Simulation summary

W₃MoO₈ (space group #8), neutral Va(W) defect (site 1 of 3), supercell of 36 atoms / DFT-PBEsol / density of states within about 0.4 eV of the Fermi level 0.309 states/eV per atom
Mo3VS6Se2 (space group P-6m2), neutral Mo-on-S antisite (site 2 of 3), 36-atom cell / DFT-HSE06 / calculated widest gap near the Fermi level 0.362 eV / calculated gap between filled and empty levels 0.362 eV / net spin moment of the cell 5 μB / largest spin moment on one atom 2.141 μB
GaAl₂Sb₃ (space group #3), Sn(Al) defect (site 1 of 3), 1 out of 8 / DFT-r2SCAN / lattice constant a 6.227 Å / lattice constant b 6.233 Å / lattice constant c 9.790 Å / mean distance from the doped site to its 4 nearest neighbours 2.856 Å / change in volume per atom 2.674 %
Hf₂Ti₂C₃N (space group #166), (112̄0) face, 6.3 Å thick film / DFT-PBEsol / surface energy 3.42 J/m2
Pd₂Al (space group #62), Mo(Pd) defect (site 2 of 2), 6.25% Mo substitution / DFT-PBEsol / density of states within about 0.4 eV of the Fermi level 0.437 states/eV per atom
HfTi2Mo9 (space group Immm) / DFT-r2SCAN / formation energy -0.11 eV/atom
NbPd, (100) thin film, thickness t ≈ 9 Å (ordered-cell indices) / DFT (LDA) / density of states within about 0.2 eV of the Fermi level 1.043 states/eV per atom
Ga₃AlN₂P₂ (space group #160), (112̄0) face, 3.5 Å thick film / DFT-r2SCAN / calculated smallest direct gap 2.821 eV
RaMnTeO6 (space group P312), neutral O vacancy, 27-atom cell, from the pure elements / DFT-PBEsol (remark: doubtful: the cell isn't fully relaxed) / formation energy 2.90 eV
MgCd7Te8 (space group Cm), As substituting for Te (site 3 of 8), 1 in 24 / DFT-PBEsol / calculated widest gap near the Fermi level 0.564 eV / calculated gap between filled and empty levels 0.000 eV
TiV₂NiSi₂ (space group #166), (112̄0) face, 7.4 Å thick film / DFT-HSE06 / density of states within about 0.2 eV of the Fermi level 0.429 states/eV per atom
LaAg₂SnGe (space group #107) / DFT-PBEsol / volume 22.0 Å³/atom